Task: estimate the WC result for the (1 0 0) face of CdPb₂S₃ [Immm, orthorhombic] (film thickness 6.0 Å) (remark: doubtful: it includes the strain energy of another functional's geometry).
Answer: surface energy 0.8 J/m²

Task: estimate the PBEsol result for the (0 1 0) face of Zn₂SeTe [Cm, monoclinic] (film thickness 8.3 Å).
Answer: surface energy 0.3 J/m²

Q: What does PET-OMAD-S (machine-learned potential) give for the (11-20) surface of Cd3Hg2SeTe4 [R3m] (9.1 Å film)?
A: The surface energy is 0.2 J/m².

Task: estimate the PET-OMAD-S (machine-learned potential) result for the (1 1 0) face of OsRuTe₄ [P2/m, monoclinic] (film thickness 12.8 Å).
Answer: surface energy 0.9 J/m²

Task: estimate the HSEsol result for the (1 0 0) face of AuCs₂H₅ [I4mm, tetragonal] (film thickness 12.4 Å) (remark: doubtful: it includes the strain energy of another functional's geometry).
Answer: surface energy 0.1 J/m²

Task: estimate the r²SCAN+SOC result for the (1 1 0) face of CuAgLa₂ [P4/mmm, tetragonal] (film thickness 13.1 Å).
Answer: surface energy 0.8 J/m²

Q: What does HSE06 give for the (0 0 1) face of Ga₄Rh [P4̄2₁c, tetragonal] (film thickness 9.7 Å) (remark: doubtful: it includes the strain energy of another functional's geometry)?
A: The surface energy is 1.1 J/m².

Q: What does HSE06 give for the (112̄0) face of GaIrBaO₆ [P312, trigonal] (film thickness 5.2 Å) (remark: doubtful: it includes the strain energy of another functional's geometry)?
A: The surface energy is 0.4 J/m².

Q: What does BEEF-vdW give for the (100) surface of BaCaCuO3 [C2/m] (18.6 Å film) (remark: doubtful: it includes the strain energy of another functional's geometry)?
A: The surface energy is 0.5 J/m².

Q: What does PBEsol give for the (1 0 0) face of PrSF [P4/nmm, tetragonal] (film thickness 3.9 Å)?
A: The surface energy is 0.6 J/m².

Q: What does HSE06 give for the (11-20) surface of LaYGa2Al2 [P-3m1] (4.3 Å film) (remark: doubtful: it includes the strain energy of another functional's geometry)?
A: The surface energy is 1.3 J/m².

Q: What does PBEsol give for the (0 0 1) face of low-temperature orthorhombic sodium cyanide [Pmmn, orthorhombic] (film thickness 4.9 Å)?
A: The surface energy is 0.5 J/m².

Q: What does HSE06 give for the (11-20) surface of Ga4AlN2P3 [R3m] (5.4 Å film) (remark: doubtful: it includes the strain energy of another functional's geometry)?
A: The surface energy is 0.7 J/m².

Q: What does r²SCAN+SOC give for the (11-20) surface of BaPtZn [P-6m2] (13.2 Å film)?
A: The surface energy is 0.7 J/m².

Q: What does r2SCAN give for the (0 1 0) face of AlGaInP₃ [Cc, monoclinic] (film thickness 11.9 Å)?
A: The surface energy is 0.9 J/m².

Q: What does BLYP give for the (1 0 0) face of Zn₂Cu₂Ca [I4/mmm, tetragonal] (film thickness 6.2 Å) (remark: doubtful: it includes the strain energy of another functional's geometry)?
A: The surface energy is 1.0 J/m².

Task: estimate the MACE-MPA-0 (machine-learned potential) result for the (1 1 0) face of ZnRhScMg [F4̄3m, cubic] (film thickness 9.0 Å).
Answer: surface energy 1.1 J/m²

Task: estimate the PBEsol result for the (11-20) surface of NiAgCu4 [P-3m1] (7.8 Å film).
Answer: surface energy 1.7 J/m²

Task: estimate the BEEF-vdW result for the (0 0 1) face of CoY₃ [Pnma, orthorhombic] (film thickness 9.3 Å) (remark: doubtful: it includes the strain energy of another functional's geometry).
Answer: surface energy 1.2 J/m²

Q: What does HSE06 give for the (112̄0) face of Ag₂Ba₂AsSb [P6̄m2, hexagonal] (film thickness 9.4 Å) (remark: doubtful: it includes the strain energy of another functional's geometry)?
A: The surface energy is 0.7 J/m².

Task: estimate the PBEsol result for the (101̄0) face of Bi₂PtNi [P3̄m1, trigonal] (film thickness 11.1 Å).
Answer: surface energy 0.8 J/m²

Task: estimate the PBEsol result for the (1 1 0) face of GaAgSc₂ [P4/mmm, tetragonal] (film thickness 11.7 Å).
Answer: surface energy 1.3 J/m²

Q: What does PBEsol give for the (1 1 0) face of Zn₂OSe [I4̄2d, tetragonal] (film thickness 5.4 Å)?
A: The surface energy is 0.6 J/m².

Q: What does r²SCAN+rVV10 give for the (101̄1) face of SnNi [P6/mmm, hexagonal] (film thickness 8.3 Å) (remark: doubtful: it includes the strain energy of another functional's geometry)?
A: The surface energy is 1.4 J/m².